PBEsol on rescaled r2SCAN geometries gives B trapped at a vacancy of N in Ti2AlN in P63/mmc (remark: not checked against measurements) a log10 of the vacancies per host atom needed to trap half of the B (100 °C) of -39.3, a log10 of the vacancies per host atom needed to trap half of the B (400 °C) of -21.8 and a log10 of the vacancies per host atom needed to trap half of the B (800 °C) of -13.6.